Calculated properties

ωB97X-D3(BJ) run on gaseous TaI2, name: tantalum diiodide (remark: a ground state's spin is unsure) finished: Hirshfeld partial charge on tantalum = 0.24 e, q_Hirshfeld per I atom = -0.12 e, Hirshfeld atomic spin population of tantalum = 2.94, Hirshfeld Nα − Nβ for each I atom = 0.03
ωB97X-D3(BJ) run on gaseous TaCl4(OPh)⁻, doublet, anion of: tetrachloro(phenoxo)tantalum finished: Hirshfeld partial charge on tantalum = 0.49 e, least positive chlorine partial atomic charge (Hirshfeld) = -0.35 e, maximum Hirshfeld atomic charge q_max(Cl) = -0.27 e, Hirshfeld charge on the phenoxo ligand = -0.27 e, Hirshfeld atomic spin population of tantalum = 0.78, lowest Hirshfeld spin population among the chlorine atoms = 0.05
ωB97X-D3(BJ) run on gaseous TaFCl4, name: tetrachlorofluorotantalum finished: Hirshfeld partial charge on tantalum = 0.67 e, Hirshfeld partial charge on fluorine = -0.21 e, least positive chlorine partial atomic charge (Hirshfeld) = -0.17 e, maximum Hirshfeld atomic charge q_max(Cl) = -0.10 e